Simulation summary

[PBEsol ΔSCF on r2SCAN+rVV10 geometries] bare amorphous HfO2 substrate, Hf atom (in Cl3Hf; bonded to 3 Cl, and to 2 O of the surface) of reacted HfCl4 (split into Cl3Hf (on Hf and O) and Cl (on Hf)), adsorbate coverage of 0.84 per nm² (remark: not checked against measurements; one small patch, and a learned potential made the glass; other products may be lower; less sure for a transition metal in a compound): core-level Hf 4f7/2 binding-energy shift (relative to Hf bonded to 4 Cl in gaseous HfCl4) = -1.93 eV